Al substituting for Co at the coincidence interface of Si-terminated CoSi2(111) with N-terminated WC-type TaN(0001), most stable site, one solute atom per 0.86 nm², matched at 7:12 surface cells, rotated by 10.9°, TaN strained by -2.2% and -2.2%
functional: r2SCAN meta-GGA
remark: an idealized interface, with no sites tried inside the TaN; a lower structure may exist; the clean interface may be only metastable
minimum Al-N distance from the solute: 1.90 Å
minimum Al-Si distance from the solute: 2.54 Å
Bader charge of the Al solute: 2.15 e
on-site moment of the Al solute by Hirshfeld population analysis: 0.00 μ_B
Voronoi atomic volume of segregated Al: 12.0 Å³